r2SCAN+rVV10 gives LiAl(NH₂)₄ (lithium tetraamidoaluminate) in P2₁/c, #14 an energy of formation of -0.6 eV/atom.